compound & space group & case & functional & result & measured \\
\hline
famatinite-type Cu3AsSe4 & - & under uniaxial strain of +1.5% in the [001] direction & r²SCAN & theoretical band gap 0.00 eV & unstrained Cu3AsSe4 (I-42m): band gap 0.88 eV (298 K) \\
TaMnNiAl & F-43m & - & GGA-PBEsol & theoretical band gap 0.00 eV & - \\
Y2GeSiO7 & Cm & +0.5% biaxial strain in the (010) plane & GGA-PBE & theoretical smallest direct gap 4.378 eV & - \\
CsPt2Se3 & R-3m & (0001) plane strained biaxially by +0.5% & GGA-PBE & hole mass (harmonic mean over directions) 1.047 m_e & - \\